crystal & symmetry & system & method & remark & electronic DOS in a window of about ±0.2 eV centered on the Fermi energy [states/eV per atom] \\
\hline
Cu$_{2}$NiSn (001) & Cmcm, #63 & slab thickness = 6.5 Å & RPBE & doubtful & 0.603 \\
WMoSi4 & Cmmm & - & optB88-vdW & doubtful & 0.085 \\
SnGe & Pmma & (001) surface, 18.5 Å film, hydrogen-capped & r²SCAN+SOC & - & 0.034 \\
TiWC (11$\bar{2}$0) & P3m1, #156 & slab thickness = 4.5 Å & DFT (LDA) & - & 0.803 \\